Calculated properties

gas-phase addition pathway from MoO<sub>2</sub>Br<sub>2</sub> + BH<sub>3</sub> to MoH(O)(BH<sub>2</sub>O)Br<sub>2</sub>
functional: ωB97M-V//ωB97X-D3(BJ)
remark: not checked against measurements
molar reaction enthalpy Δ<sub>r</sub>H at T = 298 K: -95.0 kJ mol⁻¹
Gibbs free energy of reaction at 100 °C and 1 bar: -46.1 kJ mol⁻¹
Gibbs free energy of reaction at 200 °C and 1 bar: -32.4 kJ mol⁻¹
Gibbs free energy of reaction at 300 °C and 1 bar: -18.7 kJ mol⁻¹
Gibbs free energy of reaction at 400 °C and 1 bar: -5.1 kJ mol⁻¹

Cu3/Ta(110), lowest form found, unreacted with the surface
functional: RPBE
remark: the same calculation in r2SCAN+rVV10 missed its lab check
E<sub>b</sub>/n relative to isolated adatoms (positive = attractive): 0.04 eV
single-atom removal energy, referenced to an isolated adatom on the surface: 0.08 eV
per-atom energy with the bulk metal as zero: -0.26 eV
per-atom atomisation energy of the adsorbed cluster into gas-phase atoms, leaving the clean slab: 3.30 eV

c-silicon, defect pair of In on a lattice site and H at an interstitial site, in its lowest form at each charge
functional: DFT-r2SCAN
relaxation volume in charge state 0: 18.8 Å3
minimum dE_f/dε over defect orientations for biaxial tensile strain in the (001) plane, charge state 0: -150 meV/%
maximum dE_f/dε over defect orientations for biaxial tensile strain in the (001) plane, charge state 0: -132 meV/%
rate of change of the formation energy with uniaxial-stress tensile strain along [110], q = 0, lowest value over orientations: -78 meV/%
dE_f/dε for uniaxial stress ∥ [110] (ε > 0 in tension, q = 0, max. over orientations): -56 meV/%

wurtzite-structure GaN with an overall cation-site Sc fraction of 16.7% and the dopants filling adjacent cation layers along c in turn, stress-free, Ga40Sc8N48 cell, lowest unconstrained path found for polarization reversal in 48 formula units
functional: HSE06 on r2SCAN+rVV10 geometries
remark: not checked against measurements
barrier height for polarization switching: 89.2 meV per formula unit

ScRu2 (space group P63/mmc), averaged over orientations, single crystal with fully diffuse surfaces
functional: RPBE + a Boltzmann size-effect model
remark: not checked against measurements; its bulk resistivity comes from a calculation that missed its lab check
square-wire resistivity at 295 K and 5 nm linewidth: 94.2 μΩ-cm
square-wire resistivity at 295 K and 10 nm linewidth: 81.7 μΩ-cm
square-wire resistivity at 295 K and 20 nm linewidth: 75.8 μΩ-cm
square-wire resistivity at 295 K and 50 nm linewidth: 72.4 μΩ-cm

the gas-phase reaction Rh(hfac)(C2H4)2 → Rh(hfac)(C2H4) + C2H4, hfac: hexafluoroacetylacetonato
functional: ωB97M(2)//PBE0-D3(BJ)
remark: not checked against measurements
BDE_298: 191.5 kJ mol⁻¹

Al(C<sub>2</sub>H<sub>5</sub>)<sub>2</sub>F(ads) on Al<sub>3</sub>Ti(110) with Al termination
functional: rev-vdW-DF2
remark: this method missed its lab check on binding energies; some starts fell apart, so it may be short-lived
harmonic Gibbs free energy of adsorption at 10 Pa and 200 °C: -0.01 eV
harmonic Gibbs free energy of adsorption at 10 Pa and 300 °C: 0.27 eV
harmonic Gibbs free energy of adsorption at 10 Pa and 400 °C: 0.54 eV

dissociation of CNH<sub>2</sub>* into NH<sub>2</sub>* and C* on Mo/N-terminated β-Mo<sub>2</sub>N(001)
functional: optB88-vdW//rev-vdW-DF2
remark: not checked against measurements
ΔE of reaction with adsorbates at infinite separation: -0.92 eV

zinc-blende InAs (space group F-43m), vacancy on In's site, charge -3, no free-carrier scattering
functional: HSE06 (partly with r2SCAN force constants) + T-matrix and Boltzmann transport
remark: the same calculation in r2SCAN missed its lab check on dopants that give free carriers; the defect's scattering is probably a little low; from a small supercell, whose images affect the defect strongly; a lower structure may have been missed; this charge state may not be the stable one
defect concentration for a 10% reduction in lattice thermal conductivity at 300 K: 2.5e+18 cm^-3
defect concentration for a 50% reduction in lattice thermal conductivity at 300 K: 3.7e+19 cm^-3

ζ-niobium pentoxide, Sn at the Nb position
functional: DFT-HSE06
remark: not checked against measurements
zero-phonon line for electron capture in charge state 0: 3.15 eV
reorganisation energy λ for electron capture by a centre of charge 0: 1.56 eV
⟨ħω⟩ (e⁻ capture, initial q = 0): 49 meV
Huang–Rhys factor S (lower bound, electron capture, q = 0): 31.5
classical barrier for nonradiative electron capture in the 0 charge state: 0.40 eV
peak emission energy E<sub>em</sub> for electron capture at charge 0 (if radiative): 1.59 eV

tetragonal (P42/nmc) phase of Hf<sub>0.25</sub>Zr<sub>0.75</sub>O<sub>2</sub> doped with Gd on 12.5% of cation sites, with 3.12% of the O sites vacant for charge compensation, stress-free, one quasi-random Zr21Hf7Gd4O62 cell
functional: DFT-HSE06
remark: not checked against measurements; the tetragonal cell is distorted, and is tetragonal only on average
shortest edge length of the pseudo-cubic unit cell: 5.134 angstrom
b<sub>pc</sub> (a<sub>pc</sub> ≤ b<sub>pc</sub> ≤ c<sub>pc</sub>): 5.137 angstrom
largest of the three pseudocubic cell lengths: 5.164 angstrom

β-Ga<sub>2</sub>O<sub>3</sub>:Sb (C2/m) with [Sb] = 3.2×10²¹ cm⁻³ (8.33% of the Ga sites), periodic array of neutral dopants, site beside 6 O, at the undoped r2SCAN lattice, site symmetry m, no spin-orbit coupling
functional: LAK on r2SCAN geometries
remark: not checked against measurements
calculated mean energy of the Sb s level in the gap (above the valence band edge): 2.43 eV
calculated bottom of the Sb s level in the gap (above the valence band edge): 1.92 eV
calculated top of the Sb s level in the gap (above the valence band edge): 2.62 eV
filling of the Sb s level in the gap: 100 %
share on Sb of the Sb s level in the gap: 36 %

gas-phase reaction SiCl3(CH2CH2CH3) + Si(OH)(OSiH3)3 → SiCl2(OH)(CH2CH2CH3) + SiCl(OSiH3)3, second reactant: a molecular model of a lone silanol; surface modeled: silica
functional: transition-state theory with Eckart tunneling on PBE0-D3(BJ)//ωB97X-D3(BJ)
remark: not checked against measurements; part of the path wasn't followed, so the barrier may be higher; a lower saddle may exist
common logarithm of the high-pressure limiting rate coefficient in cm³ molecule⁻¹ s⁻¹ at 100 °C: -29.5
common logarithm of the high-pressure limiting rate coefficient in cm³ molecule⁻¹ s⁻¹ at 200 °C: -27.0
common logarithm of the high-pressure limiting rate coefficient in cm³ molecule⁻¹ s⁻¹ at 300 °C: -25.4
common logarithm of the high-pressure limiting rate coefficient in cm³ molecule⁻¹ s⁻¹ at 400 °C: -24.2

adsorbed nickel cluster of 2 atoms on clean InP(110), lowest form found, including any reaction with the surface
functional: r2SCAN+rVV10
remark: an atom lies within the surface; it reacts with the surface, and a lower structure may well be missing
minimum intra-cluster Ni-Ni bond length: 2.40 angstrom
distance to the nearest surface P atom: 2.15 angstrom
q<sub>B</sub>(cluster): 0.10 e
m<sub>s</sub> of the cluster (Hirshfeld, net): 0.0 μ_B
cluster–support adhesion energy, E<sub>adh</sub> (gas-phase cluster fixed in the adsorbed geometry as reference, positive for binding): 6.71 eV

OH-terminated SiO<sub>2</sub>(101) (α-cristobalite, single silanols, 4.9 OH nm⁻²), etch step (*O)3Si(CF3) + H2O(g) → (*O)3Si(OH) + CHF3(g) (H2O replacing CF3), 1.63 nm² cell
functional: RPBE//r2SCAN+rVV10
remark: r2SCAN+rVV10 missed its lab check on barriers; a higher saddle may lie on the way
activation energy E<sub>a</sub> with respect to the adsorbed reactant state: 1.81 eV
transition-state energy relative to the separated reactants: 1.55 eV
reverse barrier from the adsorbed products: 3.03 eV

gaseous SnH3F, name: fluorotrihydridotin
functional: PBE0-D3(BJ)//ωB97X-D3(BJ)
remark: not checked against measurements
IP_vert: 11.70 eV
adiabatic ionization energy (AIE) including structural rearrangement of the cation: 9.05 eV
adiabatic electron affinity: 0.26 eV
anion VDE: 1.85 eV

interstitial Cl in amorphous In-Zn oxide (In:Zn = 1:3), Fermi level at the conduction band minimum, against ½Cl2
functional: DFT-HSE06
remark: a learned potential made the glass; not checked against measurements
standard deviation of the site-dependent formation energy for the charge state q = -1: 0.21 eV

hafnium oxide (HfO<sub>2</sub>) (space group Pca2<sub>1</sub>), defect pair of C at the O position and an O vacancy, charge -1, spin 1/2, on the O site with 3 Hf at a mean 2.10 Å and the O site with 4 Hf at a mean 2.18 Å, about C1 symmetry, nucleus: Hf with 6 O at 2.09 to 2.21 Å, with the most spin
functional: DFT-HSE06
remark: this charge is never the stable one; the electron may be partly the host's own
N↑ − N↓ in the atom's Voronoi cell: 0.323 electrons
net s-electron spin within the atom's projector augmented-wave sphere: 0.008 electrons
p contribution to the site's PAW-sphere spin magnetisation: 0.010 electrons
atomic d spin population ρ<sub>d</sub> (PAW sphere): 0.111 electrons

Si<sub>3</sub>H<sub>8</sub>* + Cl* -> SiH<sub>3</sub>SiH<sub>2</sub>SiH<sub>2</sub>* + HCl* on Co/Si-terminated CoSi (100)
functional: r2SCAN+rVV10//rev-vdW-DF2
remark: not checked against measurements; an adsorbate has partly split; the slab's lower magnetic state isn't used
ΔE of reaction with adsorbates at infinite separation: 0.58 eV

Si0.5Ge0.5(100)-(2×1), with one H on each dimer atom, etch step (*Ge)2(*GeH)SiF + HF(g) → (*Ge)(*GeH)SiF2 + *GeH (HF breaking the Si-Ge back bond), at the Si that starts bonded to F at 1.61, Ge at 2.38, Ge at 2.39 and Ge at 2.45 Å, whose 2.39 Å bond breaks, 1.22 nm² cell
functional: RPBE//r2SCAN+rVV10
remark: not checked against measurements; one random arrangement of the alloy
energy change on adsorption of the intact reactant (negative if bound): -0.06 eV
energy change on forming the product from the separated reactants: -0.36 eV

clean Ru(0001), reaction AlMe3 → AlMe2* + Me* (AlMe3 = trimethylaluminium) at a full inhibitor layer of butanethiol (bound by BuSH → C4H9S* + ½ H2; 5.7 per nm²), 1.57 nm² cell
functional: r2SCAN+rVV10
remark: the inhibitors move aside, over an unknown barrier
transition-state Bader charge of the reacting Al atom: 2.25 e
transition-state Bader charge of the reacting C atom: -0.30 e

gas-phase reaction NiF2 → NiF + F
functional: r2SCAN-D4//PBE0-D3(BJ)
remark: the program warned about an electronic state
enthalpy change for the reaction at 298 K: 515.5 kJ mol⁻¹

an isolated pair of neutral V and Bi atoms, lowest electronic state found, head-on collision, by centre-of-mass energy
functional: scalar-relativistic CCSD(T)
remark: not checked against measurements; lacks spin-orbit coupling, which matters here
turning-point distance for a collision energy of 1 eV: 2.033 angstrom
turning-point distance for a collision energy of 3 eV: 1.924 angstrom
turning-point distance for a collision energy of 10 eV: 1.720 angstrom
turning-point distance for a collision energy of 100 eV: 1.175 angstrom
turning-point distance for a collision energy of 300 eV: 0.902 angstrom

[1-210]-tilt symmetric grain boundary on (10-15) in hcp-Zr
functional: DFT-r2SCAN
remark: this method missed its lab check
grain-boundary energy γ<sub>GB</sub>: 0.721 J/m²
excess volume per area, ΔV/A: 0.01 angstrom